First-principles data

ordered In0.2Ga0.8Sb [Cm, monoclinic] by r2SCAN (remark: doubtful: so small a gap may close between the k-points) => calculated band gap Eg 0.0 eV
PtPdCo2SiGe3 [Pm] by PBE => average distance from Si to its 6 nearest neighbors 2.469 Å, average distance from Ge to its 6 nearest neighbors 2.490 Å
Fe2PtPd [Pmmm, orthorhombic], (110)-oriented surface, film 6.5 angstroms in thickness by PBE => net spin moment 1.7 μ_B/atom
TiTa2Nb2N5 [C2/m, monoclinic], O_N center (next to 2 Nb, 3 Ta and 1 Ti), doped with 10% oxygen by PBEsol => unit cell dimension a 9.737 Å, unit-cell edge length b 4.350 Å, unit cell dimension c 6.874 Å, avg. dopant–NN distance (6 neighbors) 2.322 Å, volume change per atom 0.638 %